{"formula": "Ni2B", "sg": "I4/mcm", "xc": "PBEsol+DMFT", "largest persistent d-electron local moment in the paramagnet [μB]": 0.079, "max. d-shell μ_inst [μB]": 1.040, "quasiparticle mass renormalisation": 1.362}
{"formula": "Li3YSc2S3Te3", "sg": "P31m", "case": "-1.6% biaxial strain in the (10-10) plane", "xc": "GGA-PBEsol", "V/N [Å³/atom]": 23.5}